Simulation summary

| formula | space group | method | average volume per atom [Å^3/atom] |
|---|---|---|---|
| MgZn₄S₅ | Imm2, no. 44 | DFT-r2SCAN | 19.4 |